Calculated properties

formula, space group, case, experiment, method, remark, result
ordered In₀.₅Ga₀.₅BAs₂(010) surface, "P1, No. 1", 9.2 Å film, -, HSE06 hybrid DFT, -, ionization potential 5.34 eV
diamond cubic Si(311) surface, -, "13.1 Å film, hydrogen-capped", bulk Si (Fd-3m): smallest direct gap 3.4 eV (300 K), r2SCAN meta-GGA, -, computed smallest direct gap 1.486 eV
Mo₃Co₃Al₂, "R32, No. 155", -, -, EAM (force field), -, lowest optical phonon at the zone centre (negative if imaginary) 87.91 cm⁻¹
CsMnCl₃, "Pm-3m, No. 221", "Sr on the Mn site, 1 in 8", -, r2SCAN meta-GGA, -, net spin moment of the cell 5 μB; largest spin moment on one atom 4.554 μB
Nb5Ge, Cmmm, "neutral Nb vacancy (site 2 of 3), 24-atom cell", -, HSE06 hybrid DFT, -, density of states within about 0.4 eV of the Fermi level 0.705 states/eV per atom
ordered Hf₀.₆Ti₀.₄Se₁.₆Te₀.₄, "Cm, No. 8", "isolated sheet, 2 layers", -, r2SCAN+D3(BJ), -, mean distance to the nearest neighbour 2.623 Å; height between the outermost atoms 9.889 Å; mean spacing of the layers 6.359 Å
Co₃Al₄(0001) surface, "R-3m, No. 166", 6.4 Å film, -, DFT (PBEsol), -, surface energy 1.87 J/m²
MgCdS2, P-4m2, "(100) surface, 18.3 Å film", -, DFT (PBEsol), -, ionization potential 6.14 eV
LaAuS2, Pc, "As substituting for S (next to 2 Au), 1 in 16", -, DFT (PBEsol), -, net spin moment of the cell 1 μB
Ta3NbP4, Imm2, "neutral P vacancy (next to 2 Nb and 4 Ta), 32-atom cell", -, r2SCAN meta-GGA, -, density of states within about 0.4 eV of the Fermi level 0.271 states/eV per atom
Cd3ZnSn2O8, Pm, "neutral Sn vacancy (site 2 of 2), 28-atom cell", -, HSE06 hybrid DFT, -, net spin moment of the cell 4 μB; largest spin moment on one atom 0.746 μB
Tl₂HgSnTe₄, "I-42m, No. 121", -, -, optB88-vdW, doubtful: it includes the strain energy of another functional's geometry, formation energy -0.21 eV per atom
Hg₃S₂Se, "Cc, No. 9", "Ga on the Hg site (site 1 of 3), 1 in 18", -, AK13, -, computed widest gap near the Fermi level 0.356 eV; computed gap between filled and empty levels 0.000 eV
SrCaPd₆Ga, "Cm, No. 8", -, -, DFT-LDA, doubtful: it includes the strain energy of another functional's geometry, formation energy -0.59 eV per atom
Rh₃Bi₂S₂, "R-3m, No. 166", "neutral Rh monovacancy, 28-atom cell", -, r2SCAN meta-GGA, -, mean outward shift of the defect site's first shell of neighbours -0.220 Å; largest shift of a host atom 0.304 Å
NbSe2Cl2, P-1, -, -, rev-vdW-DF2, -, computed band gap 0.81 eV
KPbF₂Br(100) surface, "Cmcm, No. 63", 11.9 Å film, -, HSE06 hybrid DFT, -, mean distance to the nearest neighbour 2.576 Å; distance between the film's outermost nuclei 12.19 Å; shortest distance between two atoms 2.243 Å
chalcopyrite CdSnP₂, "I-42d, No. 122", "Mo on the Sn site, 1 in 8", -, PET-OMat-S (machine-learned potential), -, substitution energy 1.18 eV
Sc₅Ir₄Ga, "P4/mmm, No. 123", -, -, SG4, doubtful: it includes the strain energy of another functional's geometry, formation energy -0.89 eV per atom
Sr₃PdGa₃, "P-1, No. 2", -, -, r2SCAN meta-GGA, -, density of states within about 0.4 eV of the Fermi level 0.667 states/eV per atom
Mg₃Y₄Bi(11-20) surface, "R-3m, No. 166", 10.6 Å film, -, HSE06 hybrid DFT, doubtful: it includes the strain energy of another functional's geometry, surface energy 0.87 J/m²
Mg₃Pd₄As, "C2/m, No. 12", -, -, rMS-RPBEl, -, density of states within about 0.4 eV of the Fermi level 0.342 states/eV per atom
Sr2MgIr4Sb3, C222, "Pt substituting for Ir (site 1 of 3), 1 in 12", -, optB88-vdW, -, density of states within about 0.4 eV of the Fermi level 0.553 states/eV per atom
Mg₅Sc₃, "Cmmm, No. 65", "Ta on the Sc site (14-fold site), 1 in 12", -, MACE-MPA-0 (machine-learned potential), -, substitution energy 1.56 eV
Y3PS2, C2/m, -, -, r2SCAN meta-GGA, -, mean distance from Y to its 6 nearest neighbours 2.792 Å
ordered In₀.₃₇₅Ga₀.₆₂₅Se₀.₇₅S₀.₂₅, "Pm, No. 6", "neutral S monovacancy (next to 3 Ga), 32-atom cell", -, rVV10, "doubtful: the cell, or its vacuum, may be too small for this result", computed widest gap near the Fermi level 0.320 eV; computed gap between filled and empty levels 0.320 eV
Cd₂In₂O₅(11-20) surface, "R3m, No. 160", 5.3 Å film, -, DFT-LDA, -, ionization potential 5.77 eV
Ru₄Co₅, "I4/mmm, No. 139", -, -, TM, doubtful, density of states within about 0.4 eV of the Fermi level 1.308 states/eV per atom; spin polarisation near the Fermi level -4.85 %; largest spin moment on one atom 0.932 μB
NbMoS2Se2, P-6m2, -, -, r2SCAN+rVV10, -, density of states within about 0.4 eV of the Fermi level 0.472 states/eV per atom
HfTa3V4C8, Pm, "neutral Hf-on-Ta antisite (site 1 of 3), 32-atom cell, from the pure elements", -, PET-OMat-S (machine-learned potential), -, formation energy -0.63 eV
Rb₂KCu₃AsP, "R3m, No. 160", -, -, HSE06 hybrid DFT, -, elastic Debye temperature 156.8 K
ordered NbPd₂In₀.₅Ga₀.₅, "Pmmm, No. 47", "Zn on the Pd site, 1 in 16", -, r2SCAN meta-GGA, -, lattice constant a 2.904 Å; lattice constant b 5.822 Å; lattice constant c 7.595 Å; mean distance from the doped site to its 12 nearest neighbours 2.833 Å; change in volume per atom 0.121 %